Calculated properties

* Hf4RhIr3 (I4/mmm): r2SCAN wavelength of the dip in R(λ) 460 nm, reflectivity at the bottom of the spectral dip 34 %
* Zr2MnAg (P4/mmm): r2SCAN reflectance at 450 nm 50 %, reflectance at 550 nm 58 %, reflectance at 633 nm 64 %, reflectance at 650 nm 63 %
* Ti2Ni2Zn3 (R-3m): r2SCAN resistivity–mean free path product along the worst axis 33.6 ×10⁻¹⁶ Ω m²
* vacancy-ordered double perovskite Cs2PtCl6: r²SCAN+rVV10 compression modulus 16 GPa